{"formula": "Mg3Sc2", "sg": "R-3m, no. 166", "xc": "SevenNet-l3i5 (machine-learned potential)", "K0 [GPa]": 42}
{"formula": "CdPdNiIn", "sg": "F-43m, no. 216", "xc": "DFT-HSE06", "K0 [GPa]": 125}
{"formula": "Ca2PtAuN", "sg": "P4/mmm", "xc": "SevenNet-l3i5 (machine-learned potential)", "K0 [GPa]": 73}
{"formula": "Ba2Au2Sn", "sg": "Immm, no. 71", "xc": "MACE-MPA-0 (machine-learned potential)", "K0 [GPa]": 38}